compound, space group, theory, avg. Bader charge (Ba) [e], avg. Bader charge (Sr) [e], avg. Bader charge (Mg) [e], avg. Bader charge (S) [e]
MgSrBaS₃, "Pnma, No. 62", r²SCAN+rVV10, 1.47, 1.54, 1.66, -1.56